r2SCAN+rVV10 gives HfSSe (P3m1) (under biaxial strain of -1.5% in the (0001) plane) a strain energy of 5.799 meV/atom and a mean in-plane normal stress in the tension-positive convention of -2.611 GPa.
rev-vdW-DF2 gives NSe (C2/c) (at 1 GPa) a calculated VBM–CBM gap of 1.38 eV.